Calculated properties

## MFM capacitor at V = 0 (film: Pca21 ZrO2 (111), both electrodes: WN (0001) with N termination), 6 cation layers thick, NiAs-type WN strained to match the film, abrupt interfaces, single domain, polarization referenced to cubic fluorite
LDA on r2SCAN+rVV10 geometries results
remark: not checked against measurements; an electrode reconstructed
out-of-plane electric field in the film (negative if it opposes the polarization): -5.3 MV/cm

## a shorted capacitor of polar (Pca21) Hf0.5Zr0.5O2 (111) between Ru(0001) electrodes, 6 cation planes thick, ordered alloy, hcp Ru strained to fit the film, abrupt single-domain model, polarization counted from cubic fluorite, with La in place of all the outermost cations and 1/2 O removed for each outermost cation at its top interface, polarized toward the top interface
RPBE on r2SCAN+rVV10 geometries results
remark: not checked against measurements
out-of-plane electric field in the film (negative if it opposes the polarization): 3.0 MV/cm

## tetragonal (P4mm) BaTiO3(001) sandwiched between short-circuited Al(001) electrodes, 17 cation planes thick, ending in BaO, fcc Al strained to fit the film, abrupt single-domain model
RPBE on r2SCAN+rVV10 geometries results
remark: not checked against measurements; an electrode reconstructed; sensitive to spin; carriers spilled into the film in r2SCAN+rVV10, so barriers and fields reflect a pinned band edge, not the interface; rough, as the potential in the film isn't linear
out-of-plane electric field in the film (negative if it opposes the polarization): -0.1 MV/cm

## a shorted capacitor of tetragonal (P4mm) PbTiO3 (001) between Ir-ended IrAl(001) electrodes, 17 cation planes thick, ending in PbO, CsCl-type IrAl strained to fit the film, abrupt single-domain model
LDA on r2SCAN+rVV10 geometries results
remark: not checked against measurements; the electrode is strained by up to 8.3%; sensitive to the k-mesh
out-of-plane electric field in the film (negative if it opposes the polarization): -0.2 MV/cm

## a shorted capacitor of polar (Pca21) Hf0.5Zr0.5O2 (001) between W(110) electrodes, 8 cation planes thick, ordered alloy, bcc W strained to fit the film, single domain, polarization counted from cubic fluorite, with Si in place of all the outermost cations at its top interface, polarized toward the top interface
LDA on r2SCAN+rVV10 geometries results
remark: not checked against measurements
out-of-plane electric field in the film (negative if it opposes the polarization): -1.6 MV/cm

## MFM capacitor at V = 0 (film: Pca21 Hf0.5Zr0.5O2 (001), both electrodes: TiN (111) with Ti termination), d = 10 cation planes, ordered cation sublattice, B1-phase TiN strained to be commensurate with the film, one domain, abrupt junctions, P referred to the cubic fluorite parent phase
PBEsol on r2SCAN+rVV10 geometries results
remark: not checked against measurements; the film became distorted at an interface
out-of-plane electric field in the film (negative if it opposes the polarization): -1.4 MV/cm

## MFM capacitor at V = 0 (film: Pca21 ZrO2 (001), both electrodes: TaN (111) with Ta termination), monodomain film of 8 cation layers, rocksalt TaN electrodes strained to the film lattice, sharp interfaces, P relative to cubic fluorite
TASK on r2SCAN+rVV10 geometries results
remark: not checked against measurements; an electrode reconstructed
out-of-plane electric field in the film (negative if it opposes the polarization): 3.7 MV/cm

## a shorted capacitor of monoclinic (P21/c) Hf0.5Zr0.5O2 (001) between Mo(110) electrodes, 8 cation planes thick, ordered alloy, clamped to the polar phase's lattice, twofold axis a along the polar phase's long axis, bcc Mo strained to fit the film, abrupt single-domain model
TASK on r2SCAN+rVV10 geometries results
remark: not checked against measurements
out-of-plane electric field in the film (magnitude): 0.2 MV/cm

## BaTiO3(001) thin-film capacitor (polar tetragonal P4mm phase) with Co-terminated CoAl(001) electrodes at zero bias (short circuit), TiO2-terminated film of 17 cation planes, CoAl electrodes (CsCl structure) coherently strained to the film, sharp interfaces, monodomain
RPBE on r2SCAN+rVV10 geometries results
remark: not checked against measurements; carriers spilled into the film in r2SCAN+rVV10, so barriers and fields reflect a pinned band edge, not the interface
out-of-plane electric field in the film (negative if it opposes the polarization): -1.9 MV/cm

## tetragonal (P4mm) PbTiO3(001) sandwiched between short-circuited V(001) electrodes, 16 cation planes thick, ending in TiO2 below and PbO above, bcc V strained to fit the film, abrupt single-domain model, polarized toward the top interface
LDA on r2SCAN+rVV10 geometries results
remark: not checked against measurements; the electrode is strained by up to 7.9%; carriers spilled into the film in r2SCAN+rVV10, so barriers and fields reflect a pinned band edge, not the interface
out-of-plane electric field in the film (negative if it opposes the polarization): 0.2 MV/cm

## VN(001)/P4mm-BaTiO3(001)/VN(001) capacitor under short-circuit boundary conditions, 17 cation planes thick, ending in BaO, rock-salt VN strained to fit the film, abrupt single-domain model
RPBE on r2SCAN+rVV10 geometries results
remark: not checked against measurements; carriers spilled into the film in r2SCAN+rVV10, so barriers and fields reflect a pinned band edge, not the interface
out-of-plane electric field in the film (negative if it opposes the polarization): 1.4 MV/cm

## shorted MIM capacitor with a wurtzite Al0.67Sc0.33N(0001) dielectric and Al(111) electrodes, 8 cation planes thick, ordered alloy with zigzag chains of the rarer cation, fcc Al strained to fit the film, abrupt single-domain model, with 1/3 N added for each outermost cation at its top interface, polarized away from the top interface
LDA on r2SCAN+rVV10 geometries results
remark: not checked against measurements; an electrode reconstructed
out-of-plane electric field in the film (negative if it opposes the polarization): 1.4 MV/cm

## a shorted capacitor of tetragonal (P4mm) BaTiO3 (001) between TiN(001) electrodes, 17 cation planes thick, ending in TiO2, rock-salt TiN strained to fit the film, abrupt single-domain model
RPBE on r2SCAN+rVV10 geometries results
remark: not checked against measurements; the electrode is strained by up to 6.1%; carriers spilled into the film in r2SCAN+rVV10, so barriers and fields reflect a pinned band edge, not the interface
out-of-plane electric field in the film (negative if it opposes the polarization): -0.6 MV/cm

## a shorted capacitor of wurtzite GaN (0001) between NiAl(110) electrodes, 8 cation planes thick, CsCl-type NiAl strained to fit the film, abrupt single-domain model
r2SCAN+rVV10 results
remark: not checked against measurements; a band edge is near the Fermi level in r2SCAN+rVV10, so carriers may spill into the film
out-of-plane electric field in the film (negative if it opposes the polarization): 4.7 MV/cm

## a shorted capacitor of tetragonal (P4mm) BaTiO3 (001) between Ag(001) electrodes, 17 cation planes thick, ending in TiO2, fcc Ag strained to fit the film, abrupt single-domain model
RPBE on r2SCAN+rVV10 geometries results
remark: not checked against measurements; sensitive to the k-mesh; sensitive to spin; carriers spilled into the film in r2SCAN+rVV10, so barriers and fields reflect a pinned band edge, not the interface
out-of-plane electric field in the film (negative if it opposes the polarization): -0.2 MV/cm

## tetragonal (P4mm) PbTiO3(001) sandwiched between short-circuited Pt(001) electrodes, 25 cation planes thick, ending in PbO, fcc Pt strained to fit the film, abrupt single-domain model
r2SCAN+rVV10 results
remark: not checked against measurements
out-of-plane electric field in the film (negative if it opposes the polarization): -0.7 MV/cm